First-principles data

Compound; Case; Method; Remark; Result
amorphous In-Ga-O with In:Ga = 3:1; "O atom (bonded to 3 In; to 4 In without the defect; 2.67 Å from the defect) at interstitial H (charge -1; as a hydroxyl; nearest metals In at 2.3 Å, In at 2.4 Å, In at 2.7 Å, In at 2.9 Å and In at 2.9 Å)"; LAK on r²SCAN geometries; "such values missed their lab check; a learned potential made the glass; metals trap two of the electrons, and in HSE06 such forms are almost never as stable as charge +1"; C_Q (e²qQ/h) of ¹⁷O 3.35 MHz
oxygen vacancy near the interface between amorphous Al₂O₃ and SnO(001); at a depth of 1.5 Å in amorphous Al₂O₃ from interface 2, 3-fold coordinated by Al; r²SCAN+rVV10; "one site in one model; a lower structure may be missing; the same calculation in HSE06 missed its lab check"; effective correlation energy U_eff at charge state +1 0.08 eV